KGdF4 (Pnma) by r2SCAN -> mass per unit volume 5.25 g/cm^3, E_hull (compound itself excluded from the hull) -16 meV per atom, E_coh 5.37 eV atom⁻¹
Sr3MgCdAs2Se2 (P6_3mc) by r2SCAN+rVV10 -> mass per unit volume 4.73 g/cm^3, E_hull (compound itself excluded from the hull) 23 meV per atom, E_coh 3.86 eV atom⁻¹
CsY2AgSe4 (Cmcm) by r2SCAN+rVV10 -> mass per unit volume 5.41 g/cm^3, E_hull (compound itself excluded from the hull) 39 meV per atom, E_coh 4.64 eV atom⁻¹
Co5Ni7ZnSi12 (Pmm2) by r2SCAN -> mass per unit volume 6.12 g/cm^3, E_hull (compound itself excluded from the hull) 141 meV per atom, E_coh 4.87 eV atom⁻¹, DOS(EF) 0.31 per eV per atom
PdHfS2 (P21/m) by r2SCAN -> mass per unit volume 7.69 g/cm^3, E_coh 5.35 eV atom⁻¹
InSi54As18 (P-3m1) by r2SCAN -> mass per unit volume 2.97 g/cm^3, E_hull (compound itself excluded from the hull) 45 meV per atom, E_coh 4.22 eV atom⁻¹, DOS(EF) 0.14 per eV per atom
Cu4AgAu3 (I4/mmm) by r2SCAN -> mass per unit volume 13.66 g/cm^3, E_hull (compound itself excluded from the hull) 34 meV per atom, E_coh 3.61 eV atom⁻¹, DOS(EF) 0.28 per eV per atom
TlBi2In3S9 (P21/m) by r2SCAN -> mass per unit volume 5.65 g/cm^3, E_hull (compound itself excluded from the hull) 35 meV per atom, E_coh 3.25 eV atom⁻¹
La16MnIr7O48 (P-1) by r2SCAN -> mass per unit volume 6.96 g/cm^3, E_hull (compound itself excluded from the hull) 19 meV per atom, E_coh 6.00 eV atom⁻¹, DOS(EF) 0.23 per eV per atom
Ag3(SO4)4 (P-1) by r2SCAN -> mass per unit volume 3.61 g/cm^3, E_hull (compound itself excluded from the hull) 40 meV per atom, E_coh 3.82 eV atom⁻¹
Zn15PtTe16 (I-42m) by r2SCAN+rVV10 -> mass per unit volume 5.98 g/cm^3, E_hull (compound itself excluded from the hull) 62 meV per atom, E_coh 2.70 eV atom⁻¹
Fe3NiGe6 (P-4c2) by r2SCAN -> mass per unit volume 7.78 g/cm^3, E_hull (compound itself excluded from the hull) 187 meV per atom, E_coh 4.09 eV atom⁻¹, DOS(EF) 0.19 per eV per atom
La2Y5Hf6N15 (C2/m) by r2SCAN -> mass per unit volume 8.62 g/cm^3, E_hull (compound itself excluded from the hull) 49 meV per atom, E_coh 6.81 eV atom⁻¹, DOS(EF) 0.08 per eV per atom
FeSi-type cobalt monosilicide by r2SCAN -> mass per unit volume 6.87 g/cm^3, E_hull (compound itself excluded from the hull) -104 meV per atom, E_coh 5.16 eV atom⁻¹, DOS(EF) 0.14 per eV per atom; vs measured: density = 6.6 g/cm³ (cubic)
Mg8WO4(SO4)7 (Cmm2) by r2SCAN0 -> mass per unit volume 3.46 g/cm^3, E_hull (compound itself excluded from the hull) 19 meV per atom
Bi16AuZr15O56 (P1) by r2SCAN -> mass per unit volume 7.38 g/cm^3, E_hull (compound itself excluded from the hull) 46 meV per atom, E_coh 5.69 eV atom⁻¹
Ba2Pt2ZnIn (P-4m2) by r2SCAN -> mass per unit volume 8.77 g/cm^3, E_hull (compound itself excluded from the hull) 79 meV per atom, E_coh 3.92 eV atom⁻¹, DOS(EF) 0.39 per eV per atom
CuGaHfS3 (Cmcm) by r2SCAN+rVV10 -> mass per unit volume 5.87 g/cm^3, E_hull (compound itself excluded from the hull) 145 meV per atom, E_coh 4.87 eV atom⁻¹
Dy2Si9B36C (Cm) by r2SCAN -> mass per unit volume 3.35 g/cm^3, E_hull (compound itself excluded from the hull) -40 meV per atom
Zr5AgIn3 (P6_3/mcm) by r2SCAN -> mass per unit volume 7.64 g/cm^3, E_hull (compound itself excluded from the hull) 30 meV per atom, E_coh 4.59 eV atom⁻¹, DOS(EF) 0.94 per eV per atom
Ti10Ge7 (P-31m) by r2SCAN -> mass per unit volume 6.05 g/cm^3, E_hull (compound itself excluded from the hull) 5 meV per atom, E_coh 5.08 eV atom⁻¹, DOS(EF) 0.55 per eV per atom
Cs2DyLuSe2S2 (Pm) by r2SCAN+rVV10 -> mass per unit volume 5.81 g/cm^3, E_hull (compound itself excluded from the hull) 14 meV per atom
Lu2O2Te (Amm2) by PBEsol -> mass per unit volume 9.01 g/cm^3, E_hull (compound itself excluded from the hull) 34 meV per atom
Ti3WC4 (P63/mmc) by PBEsol -> mass per unit volume 7.86 g/cm^3, E_hull (compound itself excluded from the hull) 6 meV per atom, DOS(EF) 0.08 per eV per atom
BaMnF4 (Cmc21) by r2SCAN+U -> mass per unit volume 4.66 g/cm^3, E_hull (compound itself excluded from the hull) -5 meV per atom; vs measured: density = 4.634 g/cm³ (X-ray density)
VW3Hg (P4/nmm) by r2SCAN -> mass per unit volume 16.07 g/cm^3, E_hull (compound itself excluded from the hull) 155 meV per atom, E_coh 5.73 eV atom⁻¹, DOS(EF) 0.37 per eV per atom
AuC12F23 (P1), spin-paired calculation by rev-vdW-DF2 -> mass per unit volume 2.61 g/cm^3
NaGaSe2 (I-4m2) by r2SCAN+rVV10 -> mass per unit volume 4.45 g/cm^3, E_coh 3.33 eV atom⁻¹
AcPbGe (Cmcm) by r2SCAN -> mass per unit volume 9.03 g/cm^3, E_hull (compound itself excluded from the hull) 42 meV per atom, E_coh 4.05 eV atom⁻¹, DOS(EF) 0.43 per eV per atom
TlGaO2 (P-1) by r2SCAN -> mass per unit volume 8.32 g/cm^3, E_hull (compound itself excluded from the hull) 78 meV per atom, E_coh 4.14 eV atom⁻¹
RbCrGeSe2S2 (R3) by r2SCAN -> mass per unit volume 3.56 g/cm^3, E_hull (compound itself excluded from the hull) 60 meV per atom, E_coh 3.58 eV atom⁻¹
Ca2YAgTe4 (I4/mmm) by r2SCAN+rVV10 -> mass per unit volume 5.37 g/cm^3, E_hull (compound itself excluded from the hull) 48 meV per atom, E_coh 4.20 eV atom⁻¹